| Formula | Space group | System | Method | Unit-cell parameter a [Å] | Unit-cell parameter b [Å] | Lattice parameter c [Å] | Mean dopant-site bond length (CN = 6) [Å] | per-atom volume change ΔV/V_0 [%] |
|---|---|---|---|---|---|---|---|---|
| NiWO4 | C2/m | Ga substituting for Ni (site 2 of 2), 1 in 4 | r²SCAN | 9.556 | 8.723 | 7.794 | 1.992 | 0.232 |